Calculated properties

rev-vdW-DF2 predicts that an ordered monolayer of the thiol C12H10S (R-SH → RS* + ½ H2, R = biphenyl-4-yl) on bare Cu(100) substrate (3.94 molecules per nm², 2 per cell) (remark: this kind of calculation missed its lab check; without the metal adatoms that real thiolates bind; such changes were mostly too negative) has a change in work function on coating of -1.33 eV.